First-principles data

formula; symmetry; theory; remark; magnetic moment per atom [Bohr magnetons per atom]
Bi2MnPdO6; C2/c, No. 15; r²SCAN+U; the magnetic order is undecided; 0.50
RbK2Au3P2; R-3m, No. 166; r²SCAN+rVV10; -; 0.00
Ba4MnTiO8; Cmmm, No. 65; r²SCAN+U; -; 0.00
imiterite (Ag2HgS2); -; rev-vdW-DF2; -; 0.00
Li3Ta4O12; P1, No. 1; r2SCAN; the magnetic order is undecided; 0.05
La3Cu3Sb4; I-43d, No. 220; r2SCAN; -; 0.00
La2TiO5; Cmcm; HSE06; -; 0.00
MgTi2Te4; C2/m, No. 12; r2SCAN; -; 0.29